Simulation summary

HSE06 run on zinc-blende indium monoarsenide (space group F4̄3m), cobalt at an interstitial site finished: Co–As nearest-neighbour bond length for charge +2 = 2.54 Å, Co–As nearest-neighbour bond length for charge +1 = 2.48 Å